DFT results

- CaTiCl6 in R-3m, #166: r2SCAN+D3(BJ) (remark: doubtful: it relaxed to a cell whose proportions differ from the given one's by over 8%) effective mass of electrons 2.91 m_e
- HfZrSeS5 in Pm: LDA effective mass of electrons 0.64 m_e